First-principles data

a free-standing (101) film of 5 cation layers cut from polar orthorhombic (Pca21) Hf0.5Zr0.5O2, polar axis c, Hf and Zr in alternate planes, bare by one-shot HSE06 on r²SCAN+rVV10 orbitals and geometries (remark: not checked against measurements) → relative energy of the parent bulk polymorph, referenced to bulk monoclinic P21/c 66.1 meV per cation
a free-standing (001) film of 6 cation layers cut from tetragonal (P42/nmc) HfO2, indexed on a 3.6 × 3.6 × 5.2 Å cell, with 1 HF taken up on each face per 25 Å² cell by r²SCAN+rVV10 (remark: not checked against measurements) → relative energy of the parent bulk polymorph, referenced to bulk monoclinic P21/c 127.8 meV per cation
t-ZrO2 (001) slab in vacuum (P42/nmc, 8 cation layers), indexed on a 3.6 × 3.6 × 5.2 Å cell, with 2 H2O taken up on each face per 26 Å² cell by one-shot HSE06 on r²SCAN+rVV10 orbitals and geometries (remark: not checked against measurements) → relative energy of the parent bulk polymorph, referenced to bulk monoclinic P21/c 96.6 meV per cation